Calculated properties

Task: estimate the rev-vdW-DF2 result for a bilayer of BiTeI (I-Bi-Te from the bottom) on BiTeI (Te-Bi-I from the bottom) midway between AbC AbC and AbC BcA stacking (sites lettered from the bottom, anions in capitals) (remark: not checked against measurements; sensitive to the choice of valence shells).
Answer: E − E(AbC AbC) 19.62 meV per unit cell and interlayer distance between facing atomic planes 3.425 Å

Task: estimate the DFT (PBEsol) result for the band of the wag of NH2 bonded to Hf (mixed with the rock of NH2 bonded to Hf; one mode per cell) at the reacting site before the step N-H* + N-Hf(NH2)3* → (N)2Hf(NH2)2* + NH3 (earlier: HfCl4 binds at N-H and loses Cl as HCl, then NH3 replaces the grafted group's Cl with NH2, releasing HCl (three times)) on AlN(10-10) with 1 ML NH₂ atop surface Al and 1 ML H atop surface N (one per site) (0.9 nm² per periodic cell) (remark: another conformer than in r2SCAN+rVV10; less sure, as it couples to atoms that were held).
Answer: harmonic frequency 408 1/cm

Q: What does r2SCAN ΔSCF give for an In atom (with a share of the trapped electrons; neighbours O at 2.13, 2.20, 2.23, 2.23 and 2.42 Å; nearest metal Ga at 3.07 Å; 1.98 Å from the defect) at an O vacancy (charge 0; the missing O was bonded to 3 In and 1 Ga; nearest metals Ga at 1.6 Å, In at 2.0 Å, In at 2.6 Å, In at 2.6 Å and In at 3.6 Å) in amorphous In-Ga-Zn-O (In:Ga:Zn = 3:2:1) (remark: not checked against measurements; a learned potential made the glass)?
A: The In 3d core-level shift (CLS) from the mean In binding energy in the pristine film is -0.20 eV.

Task: estimate the r2SCAN+rVV10 result for the reaction Si-N + HBr → Si-Br + H-N of one molecule with one Si-N bond in H-containing amorphous SiBCN (8 at.% H, simulated as Si₂₈B₂₄N₅₄C₈H₁₀) (at one 1.66 Å bond picked as typical, with the attacked Si bonded to 3 N and 1 C, and the leaving N to 1 B and 1 Si at an angle of 144° to the bond) (remark: this method missed its lab check on reaction energies; the glass is a bond-switching model; other bonds change too; this glass's gap and easiest reactions may be those of defects; the molecule splits at another bond first; the attacked bond doesn't fully break).
Answer: reaction free energy ΔG (T = 25 °C, p = 1 bar for each gas) 3.27 eV, reaction free energy ΔG (T = 400 °C, p = 1 bar for each gas) 3.93 eV and reaction free energy ΔG (T = 900 °C, p = 1 bar for each gas) 4.79 eV

Q: What does rev-vdW-DF2 give for Mo_3 on hydroxylated monoclinic HfO₂(-111) (2.3 terminal, 2.3 bridging OH per nm²) (most stable structure located, not reacted with the substrate) (remark: the same calculation in r2SCAN+rVV10 missed its lab check; the intact adatom is only metastable)?
A: The energy gain per atom on clustering of isolated adatoms (positive if clustering is favorable) is 1.91 eV and the energy required to detach a single atom from the cluster onto the bare surface as an isolated adatom is 2.60 eV.

Task: estimate the harmonic transition-state theory on r2SCAN+rVV10//rev-vdW-DF2 result for the reaction Rh(C2H4)2(acac)* → Rh(C2H4)(acac)* + C2H4* on Rh(111) precovered with 5.1 C2H5 per nm² (1.57 nm² cell, acac: acetylacetonate) (remark: the same calculation in rev-vdW-DF2 missed its lab check on clean surfaces' barriers; the barrier may be too high, as the path starts above the reactants' lowest state; no saddle, and the path may rise further; the slab's lower magnetic state isn't used; may be too fast, as any rise to the separated fragments isn't counted).
Answer: log10 of the forward rate constant in s⁻¹ at 200 °C -0.3, log10 of the forward rate constant in s⁻¹ at 300 °C 1.9, log10 of the forward rate constant in s⁻¹ at 400 °C 3.4 and log10 γ (reaction probability per gas-phase collision with the surface, no blocking by the layer, 300 °C) -9.5

Q: What does binary-encounter-Bethe (BEB) theory on G0W0 levels//ωB97X-D3(BJ) give for gaseous MoCl4I (name: tetrachloroiodomolybdenum) (remark: not checked against measurements)?
A: The electron-impact TICS at 10 eV is 0.0649 Å², the electron-impact TICS at 12 eV is 1.08 Å², the electron-impact TICS at 15 eV is 4.57 Å², the electron-impact TICS at 20 eV is 10.7 Å², the electron-impact TICS at 30 eV is 18.2 Å² and the electron-impact TICS at 50 eV is 23.5 Å².

Task: estimate the RPBE//rev-vdW-DF2 result for OOH(ads) on Ru(0001) at a preadsorbed hfac coverage of 1.3 nm⁻² (1.59 nm² cell, hfac: hexafluoroacetylacetonate) (remark: the same calculation in rev-vdW-DF2 missed its lab check on clean surfaces).
Answer: formation energy ΔE_f with respect to gaseous H₂O and H₂ 3.19 eV

Task: estimate the RPBE-D3//r2SCAN+rVV10 result for SiH₂I₂ on bare beta-Si₃N₄(0001) (coverage 0.67 per nm², reacted: split into SiH2I (on N and Si) and I (on Si), 1 I-Si bond opened) (remark: not checked against measurements; the surface is metastable, as it has a lower form; other products may be lower).
Answer: reactive adsorption energy relative to the gas-phase molecule (negative = exothermic) -3.44 eV

Q: What does DFT (r2SCAN) give for Ti migration by the vacancy mechanism in V2AlC (P63/mmc) (on Al's site, paired with a vacancy of Al) (remark: not checked against measurements)?
A: The solute–vacancy binding energy (positive = attractive) is -0.01 eV.

Q: What does optB88-vdW on rev-vdW-DF2 geometries give for an ordered monolayer of the carboxylic acid C13H26O2 (R-COOH → RCOO* + ½ H2, R = dodecyl) on bare WC(0001), ending in W (4.55 molecules/nm², 1 per cell) (remark: not checked against measurements; a carboxylate has bent over, and binds through its carbon too)?
A: The energy change per molecule on reaction of the gas with the uncoated surface (negative if energy is released) is -3.37 eV.

Task: estimate the DFT (r2SCAN) result for an O atom (bonded to 2 In and 2 Zn; 3.50 Å from the defect) at an O vacancy (charge 0; the missing O was bonded to 3 In and 1 Zn; nearest metals In at 1.7 Å, In at 2.2 Å, Zn at 2.3 Å, In at 2.7 Å and Zn at 3.4 Å) in non-crystalline In-Zn oxide of metal composition In:Zn = 2:1 (remark: not checked against measurements; a learned potential made the glass; it may ionize in a larger cell; with the core hole its sign may differ).
Answer: O 1s binding energy shift in the initial-state approximation, relative to the O mean in the pristine film 0.21 eV and defect-induced initial-state shift in the O 1s binding energy of the same atom 0.08 eV

Task: estimate the PBEsol on rescaled r2SCAN geometries result for Br bound to the Co vacancy in CoAl (cobalt monoaluminide) (Pm-3m, no. 221) (remark: not checked against measurements; run without spin, though r2SCAN would give the crystal moments; the small cell strains the interstitial, raising its energy).
Answer: common logarithm of the vacancy content per matrix atom that puts half of the Br in Br–vacancy complexes at 100 °C -69.6, common logarithm of the vacancy content per matrix atom that puts half of the Br in Br–vacancy complexes at 400 °C -38.6 and common logarithm of the vacancy content per matrix atom that puts half of the Br in Br–vacancy complexes at 800 °C -24.2

Task: estimate the ωB97M-V/C-PCM//B3LYP-D4 result for the breaking of the Si–N bond by an aqueous H₂F₃⁻ ion in a Si(OSiH₃)₂(NH₂)-NHSiH₃ cluster representing silicon oxynitride (3 added explicit waters, c(etchant) = 1 mol/L, along the associative path) (remark: this method missed its lab check).
Answer: reactant-complex free energy at 25 °C, referenced to the free reactants 38.1 kJ mol⁻¹, ΔG of TS1 for Si-F bond formation at 25 °C with respect to the separate reactants 43.9 kJ mol⁻¹, ΔG(INT1, adduct) at 25 °C relative to separated reactants -20.0 kJ mol⁻¹, G_rel of intermediate 2 (adduct, 25 °C, reference: reactants at infinite separation) 14.2 kJ mol⁻¹, free energy of the Si–F bond-forming transition state TS3 relative to the isolated reactants at 25 °C 42.7 kJ mol⁻¹ and Gibbs free energy of the third intermediate (adduct) relative to the separated reactants at 25 °C -44.9 kJ mol⁻¹

Task: estimate the HSE06 on r2SCAN geometries result for an O atom (neighbours Ga at 1.84 Å (which has 4 O), Ga at 1.86 Å (3 O), Zn at 1.91 Å (4 O); 2.99 Å from the defect) at an O vacancy with one H 3.6 Å away (charge 0; as H on metal; the missing O was bonded to 1 In, 2 Ga and 1 Zn; the metals nearest to the vacant site are Ga at 1.8 Å, Zn at 2.7 Å, Ga at 3.0 Å, Ga at 3.4 Å and Ga at 3.7 Å) in low-density a-InGaZnO₄ (ρ = 4.75 g/cm³) (remark: a learned potential made the glass; this form is never the stable one in HSE06).
Answer: s-like net spin within the atom's PAW radius 0.011 electrons and p contribution to the atom's net spin in its projector augmented-wave (PAW) sphere 0.061 electrons

Q: What does rev-vdW-DF2//r2SCAN+rVV10 give for the removal of one surface atom as H2O(g) on otherwise clean, siloxane-terminated (0001) surface of α-quartz SiO₂ at an adsorbed HCl coverage of 2.8 nm⁻² (1.44 nm² slab cell) (remark: not checked against measurements; a rebuilt layer, which a real surface needn't reach; an upper bound)?
A: The removal energy at the easiest site found, with any ligands taken from the surface is 2.15 eV.